Simulation summary

- Sr7MnZr8B16O48 (R-3, no. 148): r²SCAN0 formation energy from the elements -3.18 eV atom⁻¹